At the r²SCAN+rVV10 level, Ba4GaN [C2/m] shows an electrons per atom (filled shells, Ba 5p) of 6.0, a band centre from the Fermi level (filled shells, Ba 5p) of -14.15 eV, an electrons per atom (filled shells, Ga 4s) of 1.5, a band centre from the Fermi level (filled shells, Ga 4s) of -5.78 eV, an electrons per atom (filled shells, Ga 4p) of 2.9 and a band centre from the Fermi level (filled shells, Ga 4p) of -1.22 eV.